Compound, Space group, Case, Theory, Result
Ca₂Pt₃In(011̄2) slab, "R3̄m, #166", -, GGA-PBEsol, E_vac − EF 3.51 eV
RaSn₂, "P3̄m1, #164", -, r²SCAN, K0 35 GPa
CuAlSi₂As₄, "I4̄, #82", -, a fit to the RPA's screening (on r²SCAN's bands), range-separation parameter μ 1.22 Å⁻¹
AlSbO₄, "Cmmm, #65", temperature: 300, HSE, HSE06 lattice thermal conductivity κ_lat in the c direction at 300 K from the phonon Boltzmann equation 58.49 W m⁻¹ K⁻¹
FeF₄(110) slab, "I4₁md, #109", -, r²SCAN, surface energy per unit area 0.24 J/m2
MgCuGe, "P4/nmm, #129", -, GGA-PBEsol, V/N 16.2 Å^3/atom
TaVSi₄, "P6₄22, #181", -, r²SCAN, net magnetization 0.00 μB per atom
Pt₂ThSe₄, "I4₁/a, #88", -, r²SCAN+rVV10, V/N 22.9 Å^3/atom
LiCr2Te4, C2/m, -, r²SCAN, enthalpy of formation -0.59 eV/atom
PbSn2O6, P42/mnm, -, r²SCAN, V/N 12.7 Å^3/atom
CsRb₂GaOS₂, "P2₁/c, #14", temperature: 300, "Boltzmann equation in PET-MAD, on a structure that the potential relaxed and DFT didn't", "orientationally averaged κph at T = 300 K from the BTE with MLIP force constants 0.50 W m⁻¹ K⁻¹; largest principal value of the lattice thermal conductivity tensor at 300 K (machine learning interatomic potential, phonon BTE) 0.56 W m⁻¹ K⁻¹; lattice thermal conductivity along the least conductive direction at 300 K (BTE, machine-learned potential) 0.43 W m⁻¹ K⁻¹; max/min LTC anisotropy at 300 K (MLIP-BTE) 1.32; directionally averaged lattice thermal conductivity κL of the isotopically pure crystal at 300 K from the phonon BTE with an ML potential 0.50 W m⁻¹ K⁻¹; mode-averaged relative phonon linewidth ⟨Γ/ω⟩ (MLFF + BTE, 300 K) 5.24 %"
TaMn₂, "P6₃/mmc, #194", -, r²SCAN, "volume-normalized absorption cross-section of a small spherical particle in water, averaged over λ = 400–700 nm 11.0 μm² per μm³"